Simulation summary

r2SCAN with independent particles and HSE06's gap, at 589 nm run on Ba2HBr2F (P4/nmm), gap: HSE06, wavelength: 589, thickness: 500 finished: n at 589 nm (for ħω < direct Eg) = 1.86, birefringence Δn at 589 nm for a photon energy below the direct gap = 0.010
r2SCAN with independent particles and HSE06's gap, at 589 nm run on Cs2Hg3I8 (Cm), gap: HSE06, wavelength: 589, thickness: 500 finished: n at 589 nm (for ħω < direct Eg) = 2.16, birefringence Δn at 589 nm for a photon energy below the direct gap = 0.127
r2SCAN with independent particles and HSE06's gap, at 589 nm run on Ag2SiS3 (Cmc21), gap: HSE06, wavelength: 589, thickness: 500 finished: n at 589 nm (for ħω < direct Eg) = 2.59, birefringence Δn at 589 nm for a photon energy below the direct gap = 0.049